Calculated properties

With r2SCAN, we obtain for a Si dangling bond (backed by three C) with B in place of the Si near the interface of SiO2 on the polar faces of 4H-SiC (model 3) (interface 1 (SiO2 on the silicon face, (0001), of 4H-SiC), 0.7 Å into the 4H-SiC) (remark: one site in one model; one charge is only metastable; the same calculation in HSE06 missed its lab check) a transition level above valence band of 4H-SiC (0/-1) of 2.65 eV and a transition level above valence band of 4H-SiC (-1/-2) of 3.31 eV.